Computed values

When a surface Ti atom (bonded to 7 Si, and to Cl of the adsorbate; 0.1 Å above the adsorbate-free surface's top heavy atom) beside intact adsorbed AlCl3 on bare C54-TiSi2(001) (coverage 0.64 per nm²) is calculated with PBEsol ΔSCF on r2SCAN+rVV10 geometries (remark: its lab check passed, but had no case like this; the thin slab distorts; the surface is metastable, as it has a lower form; its calibration, in a metal, may not carry over; at best metastable, as a reacted form is lower; a bond of the surface opens), the Fermi-referenced Ti 2p3/2 XPS binding energy calibrated to a single measured peak is 453.99 eV.
When a surface Ti atom (bonded to 5 N, and to Co of the adsorbate; 0.1 Å below the adsorbate-free surface's top heavy atom) beside intact adsorbed CoCp(CO)2 on clean TiN(100) slab (adsorbed at a surface density of 0.86 × 10¹⁴ per cm²) is calculated with r2SCAN ΔSCF on r2SCAN+rVV10 geometries (remark: its lab check passed, but had no case like this; partly dissociated, with a bond stretched by over 18%; its calibration, in a metal, may not carry over), the Fermi-referenced Ti 2p3/2 XPS binding energy calibrated to a single measured peak is 454.92 eV.